We ran HSE06 on UFe2B6 [Immm] and found that its DOS within ~0.4 eV of E$_F$ is 0.246 states/eV per atom, its spin polarisation in the vicinity of the Fermi level is -15.65 % and its highest spin magnetic moment among all atomic sites is 1.556 Bohr magnetons.
When nickel-site silver in Ca$_2$Ni$_6$GeC [R$\bar{3}$m] (sublattice concentration 1/24) is calculated with HSE06, the DOS within ~0.4 eV of E$_F$ is 0.364 states/eV per atom.